Task: estimate the rev-vdW-DF2 result for HfRb$_{2}$BrI$_{5}$ (I4mm) (cell parameters taken from Cs$_{2}$HfBrI$_{5}$).
Answer: calculated minimum vertical band gap 2.151 eV

Q: What does optB88-vdW give for ZrNaCsF$_{6}$ (P312)?
A: The calculated minimum vertical band gap is 6.938 eV.